Computed values

| compound | symmetry | theory | result | measured |
|---|---|---|---|---|
| BiO<sub>2</sub> | C2/c, monoclinic | r2SCAN | mass density 9.35 g/cm3; formation energy ΔE<sub>cp</sub> relative to the most competing phases 48 meV per atom; E<sub>coh</sub> 3.71 eV/atom | - |
| CdS | C2/m | r2SCAN+rVV10 | mass density 4.36 g/cm3; formation energy ΔE<sub>cp</sub> relative to the most competing phases 73 meV per atom; E<sub>coh</sub> 2.92 eV/atom | CdS (P63mc): cohesive energy 538 kJ/mol (heats of formation); CdS (greenockite, hexagonal, P63mc): density 4.82 g/cm³ |
| Ir2CuB | P-6m2 | r2SCAN | mass density 16.00 g/cm3; E<sub>coh</sub> 6.20 eV/atom; density of states at the Fermi level 0.425 per eV per atom | - |
| K2Li2SrNiAs2S2 | Pmma | r2SCAN | mass density 3.36 g/cm3; formation energy ΔE<sub>cp</sub> relative to the most competing phases 69 meV per atom; E<sub>coh</sub> 3.44 eV/atom | - |
| TaAlN<sub>2</sub> | P6<sub>3</sub>/mmc, hexagonal | r2SCAN | mass density 10.41 g/cm3; formation energy ΔE<sub>cp</sub> relative to the most competing phases 114 meV per atom; E<sub>coh</sub> 6.66 eV/atom | - |
| YSi<sub>3</sub> | I4/mmm, tetragonal | r2SCAN | mass density 4.07 g/cm3; formation energy ΔE<sub>cp</sub> relative to the most competing phases 163 meV per atom; density of states at the Fermi level 0.34 per eV per atom | - |
| Al<sub>3</sub>SbTe<sub>6</sub> | P-31c, trigonal | r2SCAN | mass density 3.64 g/cm3; formation energy ΔE<sub>cp</sub> relative to the most competing phases 12 meV per atom; E<sub>coh</sub> 3.14 eV/atom | - |
| AgGaSiS4 | I-4 | r2SCAN | mass density 3.68 g/cm3; formation energy ΔE<sub>cp</sub> relative to the most competing phases 6 meV per atom; E<sub>coh</sub> 3.85 eV/atom | - |